Compound	Symmetry	System	Method	Remark	Result
NaLuPo2	R-3m	-	hybrid DFT (HSE06)	-	ΔEf -1.22 eV per atom
Mg2TeO5	C2/c	neutral vacancy on the tellurium sublattice, 48-site supercell, all Δμ = 0 relative to the elemental phases	r2SCAN+D3(BJ)	-	energy of formation 13.32 eV
ZrTi3CrC5	R3m	neutral antisite zirconium on the chromium sublattice, 40-site supercell, all Δμ = 0 relative to the elemental phases	DFT-PBEsol	-	energy of formation -1.04 eV
AuInSn	Cm	Zn substituting for In (site 2 of 4), 1 in 12	DFT (LDA)	doubtful: it includes the strain energy of another functional's geometry	ΔE_sub 0.37 eV
Ru3CuAl2	P-3m1	(10-10) surface, 14.5 Å film	r2SCAN+D3(BJ)-ATM	-	density of electronic states g(E) within roughly 0.2 eV on either side of the Fermi level 0.830 states/eV per atom
Cu2ZnSnS4	I-4	-	MS1	-	calculated widest gap in the density of states around EF 0.405 eV; calculated energy gap between occupied and unoccupied states 0.405 eV
ScI3	-	Y substituting for Sc in a sheet, 1 in 8	hybrid DFT (HSE06)	-	ionization potential (IP) 7.00 eV
ScCuSe2	P2/m	Br substituting for Se (next to 2 Cu and 3 Sc), 12.5% Br	DFT-PBEsol	-	unit cell dimension a 6.267 Å; cell length b 3.837 Å; unit cell dimension c 6.635 Å; mean dopant–neighbour distance over the 5 closest atoms 2.953 Å; relative change in volume per atom -0.328 %
W2SeTe3	P2/m	sheet, 4 layers thick	DFT (LDA)	-	EA 3.91 eV
TiCu3O4	P2/m	neutral vacancy on the copper sublattice (site 1 of 3), 32-site supercell	hybrid DFT (HSE06)	-	total spin magnetic moment of the cell 3 μ_B; maximum local spin moment 0.741 μ_B
diantimony tritelluride (Sb2Te3)	-	substitutional lead on the antimony site in a sheet, Pb doping level: 25%	optB86b-vdW	-	work function φ 5.23 eV
Mg4FeRh5	P4/mmm	-	MACE-MPA-0 (machine-learned potential)	-	softest optical mode frequency at q = 0 (negative if unstable) 64.76 cm-1
Co3Sn2	R-3m	-	SOGGA	-	density of electronic states g(E) within roughly 0.4 eV on either side of the Fermi level 1.371 states/eV per atom; spin polarisation in the vicinity of the Fermi level -47.97 %; maximum local spin moment 0.804 μ_B
NpPt(010) surface	Cmcm	20.6 Å slab	DFT-PBEsol	-	work function φ 3.08 eV
Sr2Zn6Ga3(10-10) surface	P-62m	6.7 Å slab	DFT (r2SCAN)	-	⟨dNN⟩ 2.690 Å; z_max − z_min of the slab's atomic positions 5.164 Å; separation of the closest pair of atoms 2.567 Å
RhSi3As2	P1	substitutional iridium on the rhodium site (site 1 of 2), substitution level 1/6	DFT-PBEsol	-	ΔE_sub 0.06 eV
BaMg2AuZn	I4mm	-	hybrid DFT (HSE06)	doubtful: it includes the strain energy of another functional's geometry	ΔEf -0.36 eV per atom
MnFePd4Al8	P2/m	-	DFT (r2SCAN)	-	theoretical density 5.946 g/cm^3; ⟨dNN⟩ 2.531 Å; unit cell dimension a 7.227 Å; cell length b 4.220 Å; unit cell dimension c 7.328 Å; lattice parameter β (conventional cell) 109.9 degrees
TaNbMo4P6	P-6m2	Sb substituting for P (next to 3 Mo and 3 Ta), 1 in 18	r2SCAN+SOC	doubtful: it includes the strain energy of another functional's geometry	ΔE_sub 2.74 eV
La2MnZnN	P4/mmm	neutral vacancy on the lanthanum sublattice, 30-site supercell	hybrid DFT (HSE06)	-	density of electronic states g(E) within roughly 0.4 eV on either side of the Fermi level 0.481 states/eV per atom; total spin magnetic moment of the cell 0.000 μ_B; maximum local spin moment 3.489 μ_B
Rh3PtAl4	P4/mmm	neutral vacancy on the platinum sublattice, 32-site supercell	hybrid DFT (HSE06)	-	density of electronic states g(E) within roughly 0.4 eV on either side of the Fermi level 0.233 states/eV per atom
Ta6CrAlC4	P-6m2	neutral Al-on-Ta antisite (site 1 of 3), 48-atom cell	DFT (r2SCAN)	-	average outward relaxation of the first-neighbor shell around the defect -0.025 Å; largest displacement of a host atom 0.051 Å
KCr3S5	C2/m	-	AM05	not the ground state	maximum local spin moment 2.909 μ_B
TaRhCoZn	I-4m2	-	hybrid DFT (HSE06)	-	density of electronic states g(E) within roughly 0.4 eV on either side of the Fermi level 0.262 states/eV per atom